Relaxed structures from a DFT study of Ag on Ge's site at the 30° Shockley partial in Ge (Fd-3m)

They can include metastable forms and reference structures, such as a clean host or a free molecule. Learned potentials proposed many of the starting structures, and made any amorphous part.

The defect in the dipole's cell (AgGe575, charge +1), relaxed in r2SCAN:
576
Lattice="21.4749 -19.7064 0.976 20.3655 19.7064 -0.8394 0 0 16.0607" pbc="T T T"
Ge 12.513 9.418 -0.325
Ge 28.773 10.248 -0.294
Ge 17.221 6.143 -0.161
Ge 26.493 6.964 -0.199
Ge 19.522 9.418 -0.153
Ge 26.471 9.415 -0.209
Ge 14.852 10.23 -0.211
Ge 21.842 10.235 -0.153
Ge 14.879 12.701 -0.186
Ge 24.166 13.515 -0.154
Ge 17.277 3.683 -0.09
Ge 24.244 3.685 -0.08
Ge 24.187 6.14 -0.141
Ge 19.543 6.957 -0.136
Ge 21.851 12.695 -0.123
Ge 17.216 13.515 -0.127
Ge 24.204 15.973 -0.084
Ge 21.941 2.861 -0.05
Ge 17.281 15.978 -0.048
Ge 19.618 16.808 -0.03
Ge 19.751 -0.416 0.093
Ge 26.666 -0.425 0.112
Ge 15.198 0.402 0.078
Ge 22.051 0.404 0.072
Ge 19.894 -2.874 0.202
Ge 12.933 -0.43 0.156
Ge 12.971 -2.903 0.288
Ge 26.885 -2.876 0.292
Ge 29.334 -6.957 0.453
Ge 10.748 -6.304 0.454
Ge 10.74 -3.896 0.455
Ge 8.41 -7.025 0.574
Ge 31.68 -6.152 0.586
Ge 31.706 -3.682 0.56
Ge 6.14 -2.893 0.693
Ge 34.05 -2.864 0.902
Ge 6.203 -0.408 0.87
Ge 3.947 0.433 0.967
Ge 41.283 -0.424 1.096
Ge 38.991 0.413 1.153
Ge 4.23 2.89 1.199
Ge 34.236 -0.403 1.325
Ge 6.599 3.69 1.281
Ge 6.645 6.156 1.373
Ge 34.55 3.755 1.475
Ge 34.58 6.195 1.526
Ge 8.995 6.937 1.589
Ge 29.958 6.988 1.644
Ge 32.246 2.973 1.68
Ge 29.944 9.433 1.677
Ge 11.352 10.243 1.668
Ge 9.597 -0.654 1.792
Ge 11.431 2.809 1.756
Ge 13.752 3.667 1.837
Ge 27.712 3.675 1.827
Ge 13.709 6.134 1.754
Ge 27.665 6.137 1.787
Ge 16.038 6.954 1.831
Ge 16.027 9.419 1.81
Ge 25.311 10.229 1.808
Ge 25.311 12.681 1.834
Ge 18.455 2.861 1.943
Ge 25.411 2.864 1.931
Ge 20.768 3.679 1.946
Ge 20.71 6.138 1.882
Ge 23.023 6.956 1.867
Ge 22.999 9.412 1.851
Ge 18.355 10.235 1.852
Ge 18.373 12.699 1.883
Ge 20.698 13.518 1.894
Ge 23.074 16.811 1.946
Ge 30.045 -0.417 2.007
Ge 20.753 15.979 1.97
Ge 16.286 -0.421 2.139
Ge 23.213 -0.422 2.095
Ge 11.747 0.381 2.136
Ge 18.586 0.405 2.099
Ge 25.493 0.409 2.08
Ge 18.756 -16.82 2.181
Ge 21.079 -15.987 2.162
Ge 21.136 -13.528 2.246
Ge 21.07 -3.693 2.222
Ge 16.424 -2.88 2.231
Ge 23.381 -2.876 2.231
Ge 16.521 -12.695 2.298
Ge 23.462 -12.708 2.265
Ge 16.525 -10.242 2.329
Ge 23.482 -10.246 2.302
Ge 18.836 -9.424 2.294
Ge 18.815 -6.967 2.285
Ge 25.801 -6.97 2.338
Ge 14.174 -6.171 2.346
Ge 21.127 -6.15 2.278
Ge 14.13 -3.714 2.293
Ge 28.087 -3.685 2.346
Ge 32.204 0.619 2.334
Ge 11.896 -9.471 2.445
Ge 25.81 -9.433 2.355
Ge 28.129 -6.15 2.428
Ge 9.581 -3.011 2.429
Ge 30.414 -2.834 2.445
Ge 30.492 -10.284 2.527
Ge 11.882 -7.029 2.472
Ge 32.855 -6.987 2.616
Ge 7.254 -6.217 2.6
Ge 7.275 -3.778 2.647
Ge 35.196 -6.178 2.794
Ge 7.576 0.377 2.797
Ge 35.253 -3.709 2.884
Ge 37.613 -2.902 2.947
Ge 2.831 -0.422 2.964
Ge 0.545 0.419 3.022
Ge 37.883 -0.441 3.156
Ge 35.619 0.392 3.243
Ge 7.797 2.825 3.271
Ge 35.693 2.877 3.429
Ge 10.173 6.078 3.633
Ge 33.427 7.004 3.553
Ge 10.169 3.582 3.69
Ge 31.094 3.871 3.656
Ge 31.09 6.28 3.669
Ge 12.51 6.928 3.739
Ge 12.517 9.41 3.702
Ge 28.789 10.234 3.714
Ge 28.862 2.878 3.842
Ge 26.504 6.963 3.803
Ge 26.477 9.417 3.799
Ge 14.852 10.232 3.808
Ge 14.877 12.704 3.838
Ge 14.947 2.852 3.89
Ge 17.269 3.676 3.929
Ge 24.248 3.687 3.934
Ge 17.215 6.138 3.857
Ge 24.195 6.142 3.872
Ge 19.537 6.955 3.881
Ge 19.521 9.416 3.862
Ge 21.841 10.236 3.862
Ge 21.857 12.697 3.889
Ge 17.214 13.514 3.896
Ge 24.174 13.521 3.857
Ge 24.224 15.98 3.924
Ge 28.9 0.405 4.006
Ge 21.945 2.862 3.965
Ge 17.274 15.977 3.981
Ge 19.608 16.807 3.993
Ge 19.777 -0.416 4.107
Ge 26.632 -0.419 4.107
Ge 15.076 0.398 4.13
Ge 22.066 0.406 4.092
Ge 22.216 -16.815 4.164
Ge 17.628 -15.984 4.211
Ge 24.556 -15.985 4.19
Ge 17.596 -3.697 4.241
Ge 19.899 -2.873 4.218
Ge 12.766 -0.456 4.235
Ge 17.67 -13.525 4.287
Ge 24.619 -13.523 4.276
Ge 19.985 -12.703 4.262
Ge 26.958 -12.713 4.346
Ge 19.995 -10.243 4.299
Ge 15.368 -9.427 4.346
Ge 22.315 -9.426 4.306
Ge 15.347 -6.975 4.342
Ge 22.296 -6.967 4.296
Ge 17.653 -6.153 4.293
Ge 24.618 -6.154 4.329
Ge 24.562 -3.696 4.265
Ge 12.973 -2.905 4.31
Ge 26.878 -2.868 4.313
Ge 13.068 -10.269 4.423
Ge 26.986 -10.243 4.376
Ge 29.326 -9.433 4.504
Ge 29.336 -6.949 4.462
Ge 10.702 -6.177 4.477
Ge 10.684 -3.712 4.487
Ge 31.685 -3.607 4.514
Ge 8.406 -7.023 4.587
Ge 31.676 -6.102 4.566
Ge 6.184 -2.924 4.699
Ge 6.399 -0.457 4.817
Ge 34.078 -2.864 4.881
Ge 4.096 0.411 4.932
Ge 32.3 0.627 4.908
Ge 34.445 -0.426 5.23
Ge 41.234 -0.426 5.153
Ge 38.949 0.416 5.22
Ge 4.253 2.88 5.203
Ge 6.614 3.682 5.276
Ge 6.655 6.153 5.378
Ge 34.583 3.772 5.455
Ge 34.593 6.21 5.536
Ge 32.287 2.985 5.566
Ge 9 6.94 5.599
Ge 29.95 7.023 5.711
Ge 29.942 9.458 5.719
Ge 11.345 10.272 5.674
Ge 11.399 2.792 5.787
Ge 27.703 3.707 5.846
Ge 13.699 6.119 5.777
Ge 27.658 6.163 5.809
Ge 16.031 6.945 5.849
Ge 16.026 9.412 5.825
Ge 25.308 10.233 5.815
Ge 30.262 -0.369 5.928
Ge 25.411 2.869 5.949
Ge 13.735 3.647 5.86
Ge 20.712 6.14 5.894
Ge 23.025 6.957 5.879
Ge 22.999 9.413 5.864
Ge 18.355 10.229 5.868
Ge 18.379 12.692 5.897
Ge 25.305 12.682 5.85
Ge 20.704 13.516 5.907
Ge 18.46 2.863 5.957
Ge 20.77 3.682 5.96
Ge 20.764 15.977 5.979
Ge 23.087 16.81 5.954
Ge 16.323 -0.421 6.113
Ge 23.22 -0.417 6.124
Ge 18.612 0.408 6.095
Ge 25.508 0.413 6.106
Ge 18.754 -16.817 6.205
Ge 21.077 -15.981 6.186
Ge 21.071 -3.689 6.241
Ge 16.431 -2.879 6.241
Ge 21.136 -13.521 6.264
Ge 16.532 -12.685 6.308
Ge 23.462 -12.698 6.283
Ge 16.53 -10.233 6.345
Ge 23.485 -10.236 6.318
Ge 18.841 -9.418 6.311
Ge 18.817 -6.962 6.305
Ge 21.13 -6.146 6.298
Ge 14.137 -3.714 6.315
Ge 23.383 -2.872 6.253
Ge 11.573 0.356 6.26
Ge 11.899 -9.465 6.435
Ge 25.816 -9.421 6.372
Ge 11.888 -7.027 6.437
Ge 25.812 -6.954 6.353
Ge 14.182 -6.169 6.354
Ge 28.144 -6.129 6.438
Ge 28.108 -3.657 6.358
Ge 30.443 -2.799 6.439
Ge 30.493 -10.279 6.54
Ge 32.836 -6.946 6.619
Ge 7.248 -6.224 6.621
Ge 9.549 -3 6.577
Ge 7.253 -3.786 6.695
Ge 35.184 -6.165 6.812
Ge 35.228 -3.695 6.907
Ge 2.901 -0.422 6.925
Ge 7.39 0.415 6.921
Ge 37.588 -2.89 6.967
Ge 0.614 0.42 6.996
Ge 37.766 -0.419 7.211
Ge 9.526 -0.647 7.254
Ge 35.472 0.448 7.309
Ge 7.761 2.849 7.305
Ge 35.66 2.916 7.451
Ge 31.151 3.726 7.642
Ge 33.435 7.014 7.566
Ge 10.15 3.592 7.712
Ge 10.163 6.087 7.652
Ge 31.135 6.181 7.669
Ge 12.51 9.424 7.708
Ge 28.773 10.255 7.735
Ge 28.868 2.904 7.846
Ge 12.502 6.938 7.752
Ge 26.486 6.988 7.813
Ge 26.467 9.432 7.811
Ge 14.851 10.232 7.819
Ge 14.878 12.702 7.844
Ge 29.067 0.455 7.936
Ge 14.962 2.851 7.903
Ge 17.276 3.684 7.943
Ge 24.244 3.688 7.949
Ge 17.222 6.144 7.872
Ge 24.188 6.145 7.888
Ge 19.543 6.957 7.897
Ge 19.524 9.418 7.879
Ge 21.843 10.235 7.878
Ge 21.851 12.695 7.909
Ge 17.217 13.514 7.903
Ge 24.167 13.514 7.877
Ge 24.205 15.972 7.947
Ge 21.942 2.862 7.98
Ge 17.281 15.977 7.982
Ge 19.62 16.809 7.999
Ge 19.759 -0.414 8.136
Ge 26.766 -0.4 8.079
Ge 15.194 0.402 8.114
Ge 22.065 0.407 8.12
Ge 22.235 -16.814 8.172
Ge 17.616 -15.981 8.231
Ge 24.572 -15.985 8.194
Ge 19.902 -2.87 8.239
Ge 12.93 -0.43 8.189
Ge 17.667 -13.52 8.304
Ge 24.627 -13.522 8.285
Ge 19.984 -12.7 8.28
Ge 20.001 -10.239 8.315
Ge 22.321 -9.419 8.323
Ge 22.309 -6.958 8.311
Ge 17.648 -6.147 8.312
Ge 24.632 -6.141 8.345
Ge 17.595 -3.689 8.259
Ge 24.582 -3.679 8.28
Ge 12.97 -2.902 8.319
Ge 26.904 -2.853 8.33
Ge 26.967 -12.716 8.356
Ge 13.056 -10.244 8.439
Ge 26.99 -10.243 8.39
Ge 15.367 -9.426 8.363
Ge 15.34 -6.974 8.361
Ge 29.327 -9.425 8.518
Ge 29.333 -6.939 8.48
Ge 10.749 -6.302 8.484
Ge 10.74 -3.895 8.485
Ge 31.663 -3.576 8.548
Ge 8.411 -7.02 8.603
Ge 31.666 -6.077 8.587
Ge 6.141 -2.895 8.725
Ge 34.048 -2.84 8.908
Ge 6.201 -0.408 8.902
Ge 3.945 0.433 9
Ge 41.301 -0.425 9.129
Ge 39.015 0.416 9.186
Ge 4.23 2.891 9.231
Ge 34.308 -0.39 9.31
Ge 6.599 3.693 9.312
Ge 6.646 6.16 9.404
Ge 34.57 3.777 9.499
Ge 34.594 6.215 9.555
Ge 8.995 6.945 9.619
Ge 32.258 3.038 9.688
Ge 29.963 7.017 9.685
Ge 29.947 9.454 9.713
Ge 11.344 10.276 9.687
Ge 9.594 -0.655 9.822
Ge 11.431 2.81 9.787
Ge 27.691 3.762 9.83
Ge 13.709 6.136 9.784
Ge 27.657 6.2 9.802
Ge 16.026 9.422 9.841
Ge 25.313 10.228 9.84
Ge 13.751 3.669 9.868
Ge 20.712 6.138 9.913
Ge 16.037 6.957 9.862
Ge 23.025 6.956 9.898
Ge 23.001 9.412 9.882
Ge 18.355 10.236 9.883
Ge 18.372 12.7 9.915
Ge 25.312 12.679 9.866
Ge 20.697 13.518 9.925
Ge 30.101 -0.346 10.029
Ge 18.458 2.863 9.974
Ge 25.423 2.875 9.956
Ge 20.771 3.68 9.978
Ge 20.751 15.979 10.002
Ge 23.073 16.809 9.978
Ge 23.291 -0.406 10.122
Ge 18.587 0.407 10.133
Ge 25.609 0.421 10.099
Ge 18.766 -16.817 10.21
Ge 21.087 -15.983 10.193
Ge 16.287 -0.42 10.172
Ge 11.743 0.382 10.168
Ge 32.281 0.669 10.208
Ge 21.142 -13.522 10.277
Ge 16.534 -12.681 10.327
Ge 23.467 -12.701 10.296
Ge 23.488 -10.237 10.334
Ge 18.846 -9.413 10.325
Ge 18.826 -6.956 10.316
Ge 21.141 -6.137 10.311
Ge 14.131 -3.71 10.324
Ge 21.091 -3.679 10.257
Ge 16.425 -2.877 10.263
Ge 23.41 -2.861 10.273
Ge 16.535 -10.23 10.36
Ge 25.817 -9.42 10.386
Ge 25.813 -6.953 10.372
Ge 14.177 -6.165 10.377
Ge 28.109 -3.656 10.386
Ge 11.901 -9.459 10.478
Ge 11.885 -7.02 10.504
Ge 28.142 -6.127 10.462
Ge 9.581 -3.012 10.46
Ge 30.422 -2.775 10.495
Ge 30.491 -10.273 10.556
Ge 32.837 -6.939 10.631
Ge 7.255 -6.219 10.633
Ge 7.275 -3.779 10.678
Ge 35.19 -6.167 10.817
Ge 7.574 0.377 10.828
Ge 35.238 -3.702 10.904
Ge 37.606 -2.9 10.971
Ge 2.83 -0.424 11
Ge 0.544 0.419 11.061
Ge 37.902 -0.443 11.183
Ge 35.637 0.39 11.271
Ge 7.797 2.825 11.301
Ge 35.694 2.874 11.454
Ge 33.44 7.019 11.583
Ge 10.168 3.585 11.719
Ge 31.115 3.896 11.691
Ge 10.172 6.082 11.661
Ge 31.109 6.298 11.702
Ge 12.512 9.423 11.72
Ge 28.847 3.011 11.826
Ge 12.507 6.937 11.763
Ge 26.506 6.967 11.844
Ge 26.478 9.419 11.837
Ge 14.849 10.239 11.836
Ge 28.79 10.234 11.753
Ge 14.947 2.853 11.919
Ge 17.215 6.139 11.886
Ge 24.199 6.142 11.902
Ge 19.538 6.955 11.911
Ge 19.522 9.417 11.892
Ge 21.842 10.235 11.893
Ge 14.869 12.712 11.865
Ge 21.857 12.697 11.921
Ge 17.208 13.517 11.925
Ge 24.176 13.516 11.89
Ge 29.024 0.607 12.018
Ge 21.953 2.864 11.994
Ge 17.27 3.677 11.959
Ge 24.257 3.686 11.965
Ge 17.264 15.981 12.01
Ge 24.224 15.976 11.956
Ge 19.601 16.808 12.023
Ge 19.798 -0.412 12.127
Ge 22.097 0.409 12.108
Ge 22.217 -16.814 12.197
Ge 17.63 -15.983 12.238
Ge 24.557 -15.983 12.222
Ge 19.905 -2.868 12.248
Ge 26.773 -0.367 12.166
Ge 15.073 0.399 12.159
Ge 17.673 -13.524 12.318
Ge 24.62 -13.52 12.307
Ge 19.988 -12.697 12.293
Ge 20.003 -10.236 12.33
Ge 22.324 -9.414 12.337
Ge 22.314 -6.95 12.328
Ge 17.658 -6.148 12.324
Ge 17.601 -3.693 12.27
Ge 24.612 -3.662 12.307
Ge 12.972 -2.904 12.341
Ge 12.764 -0.455 12.265
Ge 26.96 -12.708 12.377
Ge 26.99 -10.237 12.407
Ge 15.374 -9.419 12.377
Ge 15.352 -6.969 12.372
Ge 24.64 -6.129 12.365
Ge 26.947 -2.827 12.376
Ge 13.076 -10.258 12.455
Ge 29.327 -9.421 12.536
Ge 29.343 -6.934 12.499
Ge 10.702 -6.176 12.509
Ge 10.683 -3.712 12.518
Ge 8.407 -7.023 12.623
Ge 31.674 -6.068 12.603
Ge 31.666 -3.558 12.608
Ge 6.184 -2.925 12.73
Ge 32.268 0.54 12.71
Ge 6.399 -0.458 12.849
Ge 34.079 -2.865 12.911
Ge 4.097 0.41 12.965
Ge 34.427 -0.429 13.233
Ge 41.222 -0.425 13.191
Ge 4.252 2.88 13.234
Ge 38.93 0.413 13.263
Ge 6.613 3.682 13.307
Ge 6.655 6.152 13.408
Ge 34.554 3.738 13.474
Ge 32.268 2.876 13.569
Ge 34.581 6.184 13.564
Ge 9 6.94 13.628
Ge 11.345 10.268 13.7
Ge 11.4 2.793 13.816
Ge 13.698 6.123 13.802
Ge 29.958 7.006 13.751
Ge 29.945 9.446 13.756
Ge 13.734 3.65 13.887
Ge 27.711 3.702 13.896
Ge 20.714 6.139 13.924
Ge 27.662 6.156 13.853
Ge 16.03 6.948 13.877
Ge 23.027 6.955 13.909
Ge 16.024 9.415 13.853
Ge 22.999 9.411 13.895
Ge 18.354 10.23 13.897
Ge 25.311 10.225 13.855
Ge 18.376 12.694 13.925
Ge 25.306 12.676 13.886
Ge 20.702 13.516 13.936
Ag 30.287 -0.328 13.973
Ge 18.463 2.863 13.985
Ge 25.417 2.868 13.982
Ge 20.774 3.681 13.988
Ge 20.76 15.977 14.009
Ge 23.084 16.81 13.984
Ge 16.325 -0.421 14.135
Ge 23.238 -0.415 14.143
Ge 18.616 0.407 14.112
Ge 25.532 0.412 14.133
Ge 18.747 -16.818 14.237
Ge 21.073 -15.982 14.217
Ge 21.135 -13.521 14.295
Ge 16.522 -12.699 14.338
Ge 23.462 -12.695 14.314
Ge 23.489 -10.231 14.349
Ge 18.838 -9.423 14.342
Ge 18.816 -6.965 14.334
Ge 21.13 -6.147 14.327
Ge 14.136 -3.715 14.344
Ge 21.076 -3.688 14.268
Ge 16.429 -2.879 14.268
Ge 23.388 -2.87 14.281
Ge 11.573 0.357 14.29
Ge 16.526 -10.243 14.374
Ge 25.822 -9.412 14.403
Ge 25.827 -6.942 14.388
Ge 14.181 -6.171 14.384
Ge 28.204 -3.616 14.419
Ge 11.899 -9.468 14.467
Ge 11.888 -7.029 14.469
Ge 28.162 -6.103 14.479
Ge 30.493 -10.279 14.568
Ge 32.835 -6.952 14.645
Ge 9.549 -3 14.608
Ge 30.56 -2.737 14.633
Ge 7.247 -6.224 14.654
Ge 7.253 -3.786 14.727
Ge 35.18 -6.164 14.847
Ge 35.223 -3.694 14.94
Ge 37.579 -2.891 15.002
Ge 2.897 -0.422 14.956
Ge 0.608 0.419 15.029
Ge 7.392 0.415 14.951
Ge 37.714 -0.418 15.247
Ge 9.528 -0.647 15.285
Ge 7.762 2.848 15.335
Ge 35.395 0.439 15.352
Ge 35.636 2.904 15.481
Ge 33.421 6.985 15.594
Ge 10.151 3.591 15.741
Ge 31.14 3.628 15.667
Ge 10.164 6.085 15.68
Ge 31.132 6.111 15.699
Ge 12.503 6.935 15.78
Ge 28.857 2.793 15.878
Ge 14.962 2.852 15.931
Ge 28.951 0.311 15.973
Ge 22.231 -16.815 16.204
Ge 24.568 -15.987 16.224
Ge 17.598 -15.991 16.261
Ge 17.658 -13.53 16.335
Ge 24.625 -13.525 16.314
Ge 19.976 -12.708 16.31
Ge 19.994 -10.248 16.345
Ge 22.299 -6.97 16.34
Ge 17.642 -6.154 16.34
Ge 17.59 -3.695 16.286
Ge 24.569 -3.7 16.307
Ge 26.964 -12.721 16.386
Ge 26.988 -10.25 16.42
Ge 15.358 -9.44 16.392
Ge 22.314 -9.428 16.353
Ge 15.334 -6.984 16.389
Ge 24.62 -6.156 16.374
Ge 13.047 -10.266 16.468
Ge 29.323 -9.44 16.55
